- gaseous ZnMe(OMe), name: methoxo(methyl)zinc: ωB97M-V//ωB97X-D3(BJ) (remark: not checked against measurements) IE_v 9.46 eV, adiabatic ionisation energy 9.06 eV
- monoclinic ZrO2, tungsten replacing zirconium, most favourable atomic arrangement for each defect charge: DD-r2SCAN (remark: not checked against measurements) defect relaxation volume in charge state +1 at EF = E_VBM -5.6 Å^3, defect relaxation volume in charge state +1 at EF = E_CBM -5.3 Å^3
- bare monoclinic HfO2(001), surface O atom (bonded to H and 2 Hf; donating an H bond to F; 0.1 Å above the adsorbate-free surface's top heavy atom) beside reacted HF (split into F (on Hf) and H (on O)), coverage 0.95 per nm²: r2SCAN ΔSCF on r2SCAN+rVV10 geometries (remark: its lab check passed, but had no case like this; the surface is metastable, as it has a lower form; other products may be lower) O 1s core ionization energy (relative to the vacuum level of the surface with no adsorbate, calibrated using one experimental peak) 537.51 eV, O 1s chemical shift referenced to the substrate's own O 1s line 1.46 eV, initial-state contribution to the O 1s core-level shift relative to the substrate peak 0.38 eV, core-hole screening contribution to the O 1s BE shift relative to the substrate signal 1.08 eV
- zinc blende Si0.5Ge0.5, argon interstitial defect, ordered alloy, at the energy minimum of the migration path: r2SCAN (remark: not checked against measurements) Ω_rel at q = 0 27.2 Å^3
- reaction SbCl3(NH3)(g) + e⁻ → SbCl2(NH3)(g) + Cl⁻(g): CCSD(T)//ωB97X-D3(BJ) (remark: not checked against measurements) thermochemical threshold at 0 K -0.08 eV
- an isolated pair of neutral Mn and Lu atoms, lowest electronic state found, spin-unrestricted: scalar-relativistic r2SCAN ⟨S²⟩ value at R = 0.3 Å 2.02, ⟨S²⟩ value at R = 0.35 Å 2.01, ⟨S²⟩ value at R = 0.4 Å 0.00, ⟨S²⟩ value at R = 0.45 Å 0.00, ⟨S²⟩ value at R = 0.5 Å 0.00, ⟨S²⟩ value at R = 0.6 Å 0.00
- non-crystalline In2O3, In atom (bonded to 7 O; to 6 O without the defect; 3.34 Å from the defect) at an O vacancy holding two H (charge 0; as two H on metals; the missing O was bonded to 4 In; nearest metals In at 2.1 Å, In at 2.4 Å, In at 2.7 Å, In at 2.8 Å and In at 3.5 Å): HSE06 on r2SCAN geometries (remark: such values missed their lab check, which had only other elements; a learned potential made the glass; includes a lasting rearrangement of the glass) QCC C_Q for In-115 -245 MHz
- gaseous ClF4, name: chlorine tetrafluoride: binary-encounter-Bethe (BEB) theory on Hartree-Fock orbitals with an ωB97M-V threshold (remark: not checked against measurements) ⟨σ_ion v⟩ for Maxwellian electrons at kT_e = 2 eV 1.1e-17 m³/s, ⟨σ_ion v⟩ for Maxwellian electrons at kT_e = 3 eV 1.8e-16 m³/s, ⟨σ_ion v⟩ for Maxwellian electrons at kT_e = 5 eV 2.3e-15 m³/s, ⟨σ_ion v⟩ for Maxwellian electrons at kT_e = 10 eV 2.2e-14 m³/s
- TiCl4 + SiHCl3 → Ti(SiCl3)Cl3 + HCl silylation transition state in the gas phase, along the singlet reaction coordinate: ωB97X-D3(BJ) imaginary frequency ν‡ (absolute value) 513 cm-1, r_Ti–H (extra reactant–reactant bond) 1.99 Å, MBO of the extra Ti–H bond between the two reactants 0.17, Hirshfeld charge of the first reactant fragment -0.01 e
- reaction SnI3(g) + e⁻ → SnI2(g) + I⁻(g): B2GP-PLYP-D3(BJ)//ωB97X-D3(BJ) (remark: not checked against measurements) thermochemical threshold at 0 K -1.88 eV
- diamond cubic Si (Fd-3m, cubic), iron interstitial defect paired with a hydrogen interstitial defect, overall spin moment 2 μB when the defect charge is +1, 3 μB when it is 0, metastable arrangement when it is 0: HISS mass-weighted atomic displacement between the relaxed +1 and 0 charge states 2.59 amu^½ Å, largest shift in atomic position between the relaxed +1 and 0 charge states 0.75 Å
- non-crystalline Ga2O3, 15 non-hydroxyl O atoms (those within 4 Å of the defect) at interstitial H (charge +1; as a hydroxyl; nearest metals Ga at 2.4 Å, Ga at 2.5 Å, Ga at 2.6 Å, Ga at 2.7 Å and Ga at 3.2 Å): r2SCAN (remark: not checked against measurements; a learned potential made the glass; without the cell's charged background, about 0.2 eV higher per unit of positive charge) mean O 1s binding energy shift in the initial-state approximation, relative to the same atoms without the defect 0.14 eV
- coincidence interface of Si-terminated NiSi2(111) with Ti-terminated TiN(111), near-coincidence 7:12 cell, rotated through 10.9°, TiN layer under -2.8% and -2.8% in-plane strain: RPBE (remark: not checked against measurements; an idealized interface) work of separation on the NiSi2 side of the interface, with the NiSi2 interfacial layer left behind 1.61 J/m^2
- dissociative electron attachment to gas-phase YH2(NH2) yielding YH(NH2)⁻ + H: CCSD(T)//ωB97X-D3(BJ) (remark: not checked against measurements) thermochemical threshold at 0 K 2.10 eV
- Mg substituting for one Si atom in the outermost atomic layer of Si-terminated NbSi2(10-12): rev-vdW-DF2 (remark: this method missed its lab check on pure metals) ΔE_sub (Mg from Mg(s), Si to Si(s)) 0.92 eV, energy of segregation from the corresponding site 4.1 Å deep to this site (negative if favorable) -0.66 eV
- the gas-phase ion-pair formation e⁻ + Hf(NHMe)4 → Hf(NHMe)3⁺ + NHMe⁻ + e⁻: PBE0-D3(BJ)//ωB97X-D3(BJ) (remark: not checked against measurements) thermochemical threshold at 0 K 9.27 eV